Formula & Symmetry & System & Method & Remark & Result \\
\hline
WMoS$_2$Se$_2$ & P-6m2 & - & DFT-PBE & - & effective mass of electrons 0.50 m₀ \\
YScAlN3 & Imm2 & - & DFT-PBEsol & - & lattice parameter along the a axis 3.142 Å; cell length b 4.629 Å; c-axis lattice parameter 9.438 Å; mass per unit volume 4.909 g/cm3; average nearest-neighbor distance 2.153 Å; shortest center-to-vertex distance in the N coordination polyhedron 2.079 Å \\
Y$_4$MgZnSe$_8$ & F-43m & - & GLLB-SC & - & effective mass of electrons 0.27 m₀ \\
Ni$_3$Al$_7$ & Im-3m & - & MACE-MPA-0 (machine-learned potential) & - & Hill-averaged shear modulus G$_H$ 59.98 GPa; Hill Young's modulus E$_H$ 154.0 GPa; c$_{11}$ 216.8 GPa; c$_{12}$ 69.30 GPa; c$_{44}$ 52.22 GPa \\
MoAg & Cmmm & +1% biaxial strain in the (100) plane & RPBE & - & calculated energy gap 0.00 eV \\
SiIn & F-43m & - & PW91 & doubtful: it includes the strain energy of another functional's geometry & enthalpy of formation 0.48 eV/atom \\
Pb$_5$C$_3$Ge$_2$ & P3m1 & at 1.5 GPa & DFT (LDA) & - & volume 20.9 Å3/atom \\
CsSr$_2$AsCl$_2$ & P-6m2 & - & MACE-MPA-0 (machine-learned potential) & - & Hill-averaged shear modulus G$_H$ 9.94 GPa; Hill Young's modulus E$_H$ 25.32 GPa; c$_{11}$ 39.70 GPa; c$_{12}$ 18.86 GPa; c$_{13}$ 6.41 GPa; c$_{33}$ 30.13 GPa \\